HSE06 on r²SCAN geometries predicts that an O atom (bonded to 1 In and 3 Zn; 3.10 Å from the defect) at an O vacancy holding two H (charge 0; as two H on metals; the missing O was bonded to 2 In and 2 Zn; nearest metals Zn at 2.1 Å, In at 2.2 Å, Zn at 2.6 Å, In at 3.2 Å and Ga at 3.4 Å) in a-InGaZnO<sub>4</sub> at a low density of 5.24 g/cm³ (remark: such values missed their lab check; a learned potential made the glass; includes a lasting rearrangement of the glass) has a ¹⁷O quadrupole coupling constant (C_Q) of 2.14 MHz.